Calculated properties

We ran HSEsol on Ni3Ti-type TiPt3(0001) surface (film 15.7 angstroms in thickness) and found that its density of states within about 0.2 eV of the Fermi energy is 0.376 states/eV per atom.
When Zr2RuGe2(100) surface (#127) (film 9.7 angstroms in thickness) is calculated with HSE, the density of states within about 0.2 eV of the Fermi energy is 0.544 states/eV per atom.